According to rMS-RPBEl, the (101̄0) Ca₃IrAl₃Si₂ surface (P6̄2m) (11.8 Å film) has a work function of 2.69 eV.